{"formula": "amorphous-phase Si2N2O", "case": "reaction Si-N + HF → Si-F + H-N of one molecule with one Si-N bond, one representative scissile bond of 1.75 Å making angles of 87° and 134° at N, first shells: 1 O and 3 N around the attacked Si, 3 Si around the leaving N", "xc": "r2SCAN+rVV10", "remark": "this method missed its lab check on reaction energies; a learned potential made the glass; other bonds change too", "reaction Gibbs energy at 25 °C and 1 bar partial pressure of each gas [eV]": 1.06, "reaction Gibbs energy at 400 °C and 1 bar partial pressure of each gas [eV]": 1.65, "reaction Gibbs energy at 900 °C and 1 bar partial pressure of each gas [eV]": 2.41}